DFT results

formula; space group; theory; remark; bulk modulus [GPa]; experiment
InAl₄NPAs₃; Cm; PET-MAD-S 1.6 (machine-learned potential); -; 80; -
Nb-Cu compound NbCu₂; I4/mmm; HSE06 hybrid DFT; -; 151; -
AlIrF₆ (aluminum iridium fluoride); R3̄; r2SCAN meta-GGA; -; 55; -
LaYIr4; F-43m; SevenNet-0 (machine-learned potential); -; 179; -
Ca2PI; R-3m; DFT-LDA; -; 41; -
rocksalt HfC; Fm3̄m; r2SCAN meta-GGA; -; 253; bulk modulus = 242 GPa (B1 NaCl, 298 K)
Li₅Br₄F; R3̄m; DFT (PBEsol); doubtful: the cell is unstable against strain in DFT; 33; -
La₂PtS (lanthanum platinum sulfide); R3̄m; HSE06 hybrid DFT; -; 71; -
Sn₆SiGe₅; Cm; GFN1-xTB (tight binding); -; 67; -
Ti-Rh-Al compound TiRhAl; P6₃/mmc; DFT (PBEsol); -; 173; -
CaMgS2; P4/mmm; DFT (PBEsol); -; 68; -
Si₂SeS₃; C2; DFT (PBEsol); -; 26; -
Ti-Ta-Al compound Ti₃TaAl₄; C2/m; PET-OMAD-S (machine-learned potential); -; 116; -
ScLu₃S₄F₄; I4mm; DFT (PBEsol); -; 122; -
Ga₂CuAuTe₂Se₂; C2; SOGGA; -; 63; -
InAl₂As₃ (indium aluminum arsenide); Imm2; DFT (PBEsol); -; 67; -